Simulation summary

LaMgON (Pca2₁) by DFT-HSE06 -> computed min. direct gap 2.56 eV, computed SOC-corrected band gap 2.51 eV
Lu5Re2O12 (C2/m) by DFT-HSE06 -> computed min. direct gap 0.62 eV
sodium hafnium fluoride (Na₃HfF₇) (Cm) by DFT-r2SCAN -> computed min. direct gap 7.25 eV, computed SOC-corrected band gap 7.13 eV
Mg2MnVO6 (P1) by DFT-HSE06 -> computed min. direct gap 1.94 eV
magnesium iron chromium oxide (MgFe₂Cr₃O₈) (Cm) by DFT-HSE06 -> computed min. direct gap 2.07 eV
gold americium bromide (AuAmBr₆) (C2/m) by r2SCAN+rVV10 -> computed min. direct gap 0.48 eV, computed SOC-corrected band gap 0.24 eV
piemontite (Ca₂MnAl₂Si₃O₁₂(OH)) by DFT-HSE06 -> computed min. direct gap 3.49 eV
Sr₂GaSbTe₅ (Cmc2₁) by DFT-HSE06 -> computed min. direct gap 1.27 eV, computed SOC-corrected band gap 0.81 eV, computed min. direct gap (incl. SOC) 1.12 eV
potassium gallium selenide (KGaSe₃) (P1) by DFT-HSE06 -> computed min. direct gap 2.82 eV, computed SOC-corrected band gap 2.66 eV
RbNaNpBr6 (P-31c) by DFT-HSE06 -> computed min. direct gap 3.14 eV
Rb₄P₂S₆ (P2₁/c) by DFT-HSE06 -> computed min. direct gap 4.10 eV, computed SOC-corrected band gap 4.05 eV
K2SrCl4 (Pbam) by DFT-HSE06 -> computed min. direct gap 6.54 eV, computed SOC-corrected band gap 6.52 eV
potassium uranium tin selenide (K₃USn₂Se₆) (C2/m) by DFT-HSE06 -> computed min. direct gap 1.32 eV
tin oxalate (C2/c) by DFT-HSE06 -> computed min. direct gap 3.84 eV, computed SOC-corrected band gap 3.82 eV, computed min. direct gap (incl. SOC) 3.83 eV
cerium americium oxide (Ce₂AmO₆) (P3̄m1) by DFT-HSE06 -> computed min. direct gap 1.66 eV
C₁₁H₂₀AuClN₂ (C2/c) by DFT-HSE06 -> computed min. direct gap 5.37 eV, computed SOC-corrected band gap 5.18 eV, computed min. direct gap (incl. SOC) 5.25 eV
Al₂TiI₆Br₂ (C2/m) by r2SCAN+U+rVV10 -> computed min. direct gap 2.38 eV, computed SOC-corrected band gap 2.37 eV
C₆H₈CdN₁₀O₄ (C2/c) by DFT-HSE06 -> computed min. direct gap 5.75 eV, computed SOC-corrected band gap 5.72 eV
γ-copper monoiodide (F4̄3m) by r2SCAN+rVV10 -> computed min. direct gap 1.68 eV, computed SOC-corrected band gap 1.53 eV [measured: band gap 3.1 eV (zincblende), band gap 3.0 eV]
lithium thallium indium fluoride (LiTl₂InF₆) (Fm3̄m) by DFT-HSE06 -> computed min. direct gap 5.14 eV, computed SOC-corrected band gap 4.98 eV, computed min. direct gap (incl. SOC) 4.98 eV
C₃H₆O₂ (Pnma) by DFT-HSE06 -> computed min. direct gap 5.67 eV, computed SOC-corrected band gap 5.65 eV
Li4SnVO6 (C2) by DFT-HSE06 -> computed min. direct gap 3.03 eV, computed SOC-corrected band gap 2.92 eV
Ba2Sb2S5 (Ima2) by DFT-HSE06 -> computed min. direct gap 1.51 eV, computed SOC-corrected band gap 1.28 eV, computed min. direct gap (incl. SOC) 1.28 eV
C6H16F6N2OTi (P-1) by DFT-HSE06 -> computed min. direct gap 6.20 eV, computed SOC-corrected band gap 6.19 eV